First-principles data

LuZr3 (P4/mmm, tetragonal); PBEsol; bulk modulus: 76 GPa
Li2ZrCl6 (R-3); rev-vdW-DF2; bulk modulus: 19 GPa
KTlTe2 (I4/mcm, tetragonal); LDA; bulk modulus: 23 GPa
Cu2TlAlS4 (I-42m, tetragonal); PET-OMat-S (machine-learned potential); bulk modulus: 66 GPa
TaZn3 (P-6m2); MACE-MPA-0 (machine-learned potential); bulk modulus: 95 GPa
Ru3Al2Si (P4/mmm, tetragonal); PBEsol; bulk modulus: 238 GPa
Ta3FeRh2 (P4/mmm, tetragonal); PBEsol; bulk modulus: 258 GPa
In2Al5P3Bi4 (R3m, rhombohedral); SevenNet-0 (machine-learned potential); bulk modulus: 44 GPa
NbCoNiSi2 (I-4m2, tetragonal); PBEsol; bulk modulus: 215 GPa
La2Ni3Ge (R-3m); PBEsol; bulk modulus: 112 GPa
FeAsO4 (iron(III) arsenate) (I41md, tetragonal); PET-OMat-S (machine-learned potential); bulk modulus: 93 GPa
CaMg2BiAs (P3m1, trigonal); r2SCAN; bulk modulus: 46 GPa
WRu2Zn (P4/mmm, tetragonal); PET-OMat-S (machine-learned potential); bulk modulus: 219 GPa
MgZr6Sn (P-6m2, hexagonal); PET-OMAD-S (machine-learned potential); bulk modulus: 92 GPa
ordered InP0.6As0.4 (I-4m2, tetragonal); PET-OMAD-S (machine-learned potential); bulk modulus: 61 GPa
ZrTiTa2Mo6 (Amm2); PBEsol; bulk modulus: 216 GPa